DFT results

[DFT-r2SCAN] C in place of Si at the MoSi2(110) (tetragonal) / TiN(111) (N-terminated) coincidence interface, substituting for Si 1.3 Å from the interface plane, one solute atom per 0.71 nm², matched at 4:9 surface cells, rotated by 0.1°, TiN strained by 0.9% and 0.6% (remark: not checked against measurements; an idealized interface, with no sites tried inside the TiN; the solute relaxes over 1 Å off that site): E_seg vs. substitutional solute in bulk MoSi2 (E_seg < 0: segregation favored) = -1.49 eV